First-principles data

Crystal & Space group & Case & Method & Result & experiment \\
\hline
(010)-oriented ordered PbZr0.5Ti0.5O3 surface & Amm2, #38 & t_film = 12.0 Å & DFT-r2SCAN & calculated band gap 2.8 eV & - \\
CoNiCu & I4mm, #107 & - & EAM (force field) & shear modulus (Hill average) 70.79 GPa; Young's modulus (Hill average) 184.7 GPa; elastic constant C11 278.8 GPa; elastic constant C12 64.77 GPa; elastic constant C13 129.8 GPa; elastic constant C33 207.6 GPa & - \\
cadmium monosulfide & I-4m2, #119 & neutral sulfur self-interstitial (S_i), 32-atom simulation cell, -0.5% equibiaxial strain parallel to (001) & PBE0@PBE & calculated widest gap near the Fermi level 2.268 eV; calculated gap between filled and empty levels 2.268 eV & undoped CdS (phase not stated): band gap 2.4 eV (bulk crystal) \\
(11-20)-oriented ordered In0.4Ga0.4Al0.2P surface & R3m, #160 & t_film = 8.0 Å & DFT-PBE & mean distance to the nearest neighbour 2.412 Å; distance between the film's outermost nuclei 6.962 Å; shortest distance between two atoms 2.337 Å & - \\